Computed values

SnO2 [P42/mnm], rutile-type structure, in shear on (010) along [001], other stresses relaxed
functional: DFT-r2SCAN
energy increase ΔE relative to the unsheared crystal at 42% shear strain: 496.4 meV/atom
energy increase ΔE relative to the unsheared crystal at 43.8% shear strain: 529.7 meV/atom
energy increase ΔE relative to the unsheared crystal at 45.5% shear strain: 562.4 meV/atom
energy increase ΔE relative to the unsheared crystal at 47.2% shear strain: 596.1 meV/atom
energy increase ΔE relative to the unsheared crystal at 49% shear strain: 630.6 meV/atom

a-SiO2 surface at a coverage of 4.1 OH/nm², band of the antisymmetric Si-O stretch of O bonded to two Si (one mode per cell) at the reacting site before the step O-H* + O-Si(nPr)Cl2* → (O)2Si(nPr)Cl* + HCl (earlier: Si(nPr)Cl3 binds at O-H and loses Cl as HCl), A_cell = 1.5 nm²
functional: r2SCAN+rVV10
remark: such values missed their lab check in r2SCAN+rVV10; one small patch, and a learned potential made the glass
vibrational frequency in the harmonic approximation: 1113 1/cm
ν̃_harm with H replaced by ²H: 1111 1/cm

amorphous Ga-Zn-O with Ga:Zn = 5:1, O atom (neighbours Ga at 1.84 Å (which has 4 O), Ga at 1.91 Å (5 O), Ga at 1.98 Å (5 O)), undefected host, quenched structure no. 5
functional: HSE06 ΔSCF on r2SCAN geometries
remark: not checked against measurements; a learned potential made the glass
ΔE_B(O 1s) with respect to the pristine-film O average: -0.18 eV

NiAl (nickel monoaluminide) [Pm-3m], potassium-for-aluminum substitution, chemical potentials bounded by the elemental phases or spontaneous vacancy formation, competing compounds not considered
functional: RPBE on r2SCAN geometries
remark: not checked against measurements
dissolution energy of K from bulk K (Ni-rich): 4.78 eV
dissolution energy of K from bulk K (Al-rich): 5.82 eV

clean (1-102) facet of α-phase Al2O3, ordered monolayer of the phosphonic acid C4H11O3P (R-PO(OH)2 → RPO3H* + H*, R = butyl, H* on a surface anion), 2.74 molecules/nm², 2 per cell
functional: r2SCAN+rVV10 on rev-vdW-DF2 geometries
remark: this kind of calculation missed its lab check; such changes were mostly too negative; protons moved, so the layer isn't quite the equation's product
WF shift vs. uncoated substrate (flat-band vacuum-level step): -0.45 eV

amorphous oxide with a metal composition of In:Ga:Zn = 2:1:1, In atom (bonded to 6 O; 3.18 Å from the defect) at an O vacancy with one H 2.6 Å away (charge -1; as H on metal; the missing O was bonded to 1 In, 1 Ga and 2 Zn; the metals nearest to the vacant site are Ga at 1.6 Å, In at 1.7 Å, Zn at 2.2 Å, Zn at 2.3 Å and Zn at 3.6 Å)
functional: HSE06 on r2SCAN geometries
remark: such values missed their lab check, which had only other elements; a learned potential made the glass; metals trap two of the electrons, and in HSE06 such forms are almost never as stable as charge +1
¹¹⁵In quadrupolar coupling constant C_Q: -230 MHz

Al4Sb3As [P-43m], interstitial P, an ordered alloy
functional: DFT-HSE06
remark: a lower state may be missing; the guest may have taken a host atom's site; spin-orbit coupling matters here, and is left out; a charge may not be stable; this method missed its lab check
transition level ε(3+/1+) measured from the VBM: 0.18 eV
transition level ε(3+/1+) measured down from the CBM: 1.24 eV

reaction HCl* → Cl* + H* on Ni/Si-terminated NiSi(111) precovered with 6.9 Cl per nm², lateral cell area: 1.16 nm²
functional: harmonic transition-state theory on r2SCAN+rVV10//rev-vdW-DF2
remark: the same calculation in rev-vdW-DF2 missed its lab check on clean surfaces' barriers; the layer rearranges into a higher form than its reference, and a lower one may exist
log10 of the site-normalized backward rate constant in s⁻¹ at unit coverages, 300 °C: 3.5

β-Si3N4(0001) with NH2 and NH coverages of 6.0 and 6.0 nm⁻², those unreacted N-H bonds that were held in place (22 per cell) around the step N-MoCl4* + NH3 → N-MoCl3(NH2)* + HCl (earlier: MoCl5 binds at N-H and loses Cl as HCl; one surface proton had also moved), A_cell = 1.5 nm²
functional: finite-field PBEsol
remark: not checked against measurements; each bond is taken as a local mode
total IR int. of their str. modes (before step, out-of-plane E-field): 266 km/mol

AlN (aluminum nitride), pair made of a boron-for-aluminum substitution and a vacancy on the aluminum sublattice, charge -1, spin 1, about C1 symmetry, nucleus: Al with 4 N at 1.87 to 1.93 Å, 4.72 Å from the atom with the most spin
functional: DFT-HSE06
remark: the isotropic part lacks core polarization
principal ²⁷Al hyperfine coupling of smallest magnitude: -12.7 MHz
principal ²⁷Al hyperfine coupling of second-largest magnitude: -14.0 MHz
principal ²⁷Al hyperfine coupling of largest magnitude: -14.2 MHz

BN (boron nitride) [F-43m], boron-on-nitrogen antisite, charge -1, spin 1/2, about C3v symmetry, nucleus: N with 4 B at 1.56 Å, 5.18 Å from the atom with the most spin, mean of 3 alike
functional: PBEsol on HSE06 geometries
isotropic ¹⁴N hfcc: 0.99 MHz
axial part b of the ¹⁴N hyperfine interaction (A∥ = a_iso + 2b): 0.31 MHz
C_Q(¹⁴N): -0.04 MHz
net spin within the atom's Voronoi cell: 0.004 electrons

single H dopant replacing a host atom 2.5 Å under the Cu(110) surface, H relaxed to one side of the vacancy, including the energy of vacancy formation
functional: r2SCAN+rVV10 on rescaled rev-vdW-DF2 geometries
remark: the same calculation in rev-vdW-DF2 missed its lab check on pure metals
E_sub(H_Cu), references ½ H2 gas and solid Cu: 1.23 eV
E_seg (vs. equivalent site 3.7 Å deep, negative when this site is preferred): -0.11 eV

the reaction (CH3)3CNH2* → (CH3)3CNH* + H* on Mo(110) precovered with 10.7 F per nm², 1.12 nm² cell
functional: harmonic transition-state theory on RPBE//rev-vdW-DF2
remark: the layer has a lower arrangement that the search missed; the layer rearranges into a higher form than its reference, and a lower one may exist; any barrier to entering the layer is left out; may be too fast, as any rise to the separated fragments isn't counted
log10 of the reactive uptake coefficient at 300 °C, excluding site blocking by the layer: -11.1

W [Im-3m], ordered alloy with V on 1 of 16 W sites, neutral W15V cell of symmetry Pm-3m, in tension along [100], other stresses relaxed
functional: DFT-r2SCAN
ΔV/V_0 at 1% tensile strain: 0.5 %
ΔV/V_0 at 2.5% tensile strain: 1.2 %
ΔV/V_0 at 5% tensile strain: 2.3 %
ΔV/V_0 at 7.5% tensile strain: 3.3 %
ΔV/V_0 at 10% tensile strain: 4.2 %
ΔV/V_0 at 12.5% tensile strain: 4.8 %

H-terminated Ge(110), reaction SiH3CH3(g) + H* → SiH2CH3* + H2(g) (exchange with a surface group; the two bonds swap partners) at a surface Ge atom, lateral cell area of 1.36 nm²
functional: r2SCAN+rVV10
TS distance between the Si and Ge atoms that become bonded: 2.91 Å
R(H-H) in the transition-state geometry, new bond: 0.91 Å
TS bond length of the Si–H bond that is cleaved: 1.75 Å
TS bond length of the Ge–H bond that is cleaved: 2.17 Å
lower bound on the imaginary frequency of the transition state: 934 1/cm

ZrN (zirconium nitride) [Fm-3m], beryllium diffusion via vacancies, Zr-site species + V_Zr pair, chemical-potential range cut off by elemental precipitation or spontaneous vacancies, stability against other compounds not imposed
functional: PBEsol on r2SCAN geometries
remark: the same calculation in r2SCAN missed its lab check; diffusion in real samples may be far faster
activation energy for diffusion including vacancy formation in the zirconium-rich limit: 6.00 eV
activation energy for diffusion including vacancy formation in the nitrogen-rich limit: 3.03 eV